At the HSE06+BSE level, Sr₂HfSnO₆ (strontium hafnium tin oxide) in C2/m, No. 12 shows a refractive index at 589 nm with excitons of 2.076.